According to HISS, S at the O site near the interface of a-HfO2 on ML MoS2 (1.4 Å into the amorphous HfO2 from interface 2, at a site bonded to 3 Hf) (remark: one site in one model; shallow levels aren't counted; includes a wider rearrangement of the stack; a more oxidized form may be more stable; its depth differs with its charge) has an energetically favoured charge state with the Fermi level at the valence-band maximum of single-layer MoS2 of 6 e and an energetically favored charge state for a Fermi energy at the bottom of the conduction band of single-layer MoS2 of 0.00 e.